Computed values

| Formula | Symmetry | Functional | V/N [Å^3/atom] |
|---|---|---|---|
| Li2Cr2O7 | No. 12 | DFT (r2SCAN) | 12.6 |